Computed values

r²SCAN + Kubo-Greenwood on PBEsol geometries gives randomly placed I atoms on Cu sites in Cu (Fm-3m) (5.8 per 100 lattice sites, atoms at rest, averaged over directions) (remark: the lattice partly rebuilt itself on relaxing; a cell changed shape, which a film might not allow; not fully relaxed) a residual electrical resistivity of 50.7 μΩ·cm and a residual resistivity per unit defect concentration of 8.8 μΩ cm per % of sites.
LDA + Kubo-Greenwood on PBEsol geometries gives randomly distributed B interstitials in RuAl (Pm-3m) (2.8 defects per 100 lattice sites, static lattice, directionally averaged) (remark: not checked against measurements) a residual electrical resistivity of 8.3 μΩ·cm and a residual resistivity per unit defect concentration of 2.9 μΩ cm per % of sites.
r²SCAN + Kubo-Greenwood on PBEsol geometries predicts that amorphous Ni36Al54O10 (melt-quenched, atoms at rest) (remark: this method missed its lab check on glasses; its elements have begun to separate, so it may depend on the cell's size; a learned potential made the glass) has a ρ0 of 172 μΩ·cm.
r²SCAN + Kubo-Greenwood on PBEsol geometries gives random substitution of hafnium by tantalum in HfN (Fm-3m) (concentration 24% on the hafnium sublattice, 12.0 per 100 sites overall, frozen ions, orientationally averaged) a residual electrical resistivity of 24.9 μΩ·cm and a residual resistivity per unit defect concentration of 2.1 μΩ cm per % of sites.
PBEsol + Kubo-Greenwood gives amorphous Ru72Al18C10 (a-Ru72Al18C10) (quenched from the melt, no thermal motion) (remark: the same calculation in r2SCAN missed its lab check on glasses; some light atoms bonded to each other; a learned potential made the glass) a ρ0 of 131 μΩ·cm.
r²SCAN + Kubo-Greenwood on PBEsol geometries gives random substitution of lutetium by silicon in LuSi (Cmcm) (concentration 12% on the lutetium sublattice, 6.2 per 100 sites overall, frozen ions, orientationally averaged) (remark: many defects may have changed form on relaxing) a residual electrical resistivity of 125 μΩ·cm and a residual resistivity per unit defect concentration of 20 μΩ cm per % of sites.
LDA + Kubo-Greenwood on PBEsol geometries predicts that random substitution of iridium by hafnium in Ir (Fm-3m) (12.0 defects per 100 lattice sites, static lattice, directionally averaged) (remark: spin-orbit coupling, which is left out, would probably raise it) has a residual electrical resistivity of 44.3 μΩ·cm and a residual resistivity per unit defect concentration of 3.7 μΩ cm per % of sites.
LDA + Kubo-Greenwood on PBEsol geometries gives random substitution of aluminum by magnesium in NiAl (Pm-3m) (concentration 24% on the aluminum sublattice, 11.8 per 100 sites overall, frozen ions, orientationally averaged) a residual electrical resistivity of 5.9 μΩ·cm and a residual resistivity per unit defect concentration of 0.50 μΩ cm per % of sites.
PBEsol + Kubo-Greenwood predicts that amorphous Ru65Mo35 (melt-quenched, atoms at rest) (remark: the same calculation in r2SCAN missed its lab check on glasses; a learned potential made the glass) has a ρ0 of 97.8 μΩ·cm.
LDA + Kubo-Greenwood on PBEsol geometries gives randomly placed Re atoms on Cu sites in CuAl2 (I4/mcm) (11.9 per 100 lattice sites, or 36% of the Cu sites, atoms at rest, averaged over directions) (remark: not fully relaxed) a residual electrical resistivity of 99.3 μΩ·cm and a residual resistivity per unit defect concentration of 8.3 μΩ cm per % of sites.
r²SCAN + Kubo-Greenwood on PBEsol geometries gives amorphous Co35Ti65 (a-Co35Ti65) (melt-quenched, ferromagnetic initial moments, static lattice, two-current model) (remark: the same calculation in PBEsol missed its lab check on glasses; spin mixing could raise it; some moments ended antiparallel, which may not be the lowest order; this functional tends to overestimate metals' moments; a learned potential made the glass) a ρ0 of 185 μΩ·cm.
LDA + Kubo-Greenwood on PBEsol geometries gives anti-site disordering in Ni3Al (Pm-3m) (S = 0.00 on a scale from 0 (random) to 1 (ordered), ferromagnetic start, static atoms, directional average, majority and minority spin currents in parallel) (remark: not checked against measurements; spin mixing could raise it; any ferromagnetism of this host is weak, and may not be real) a residual electrical resistivity of 49.8 μΩ·cm.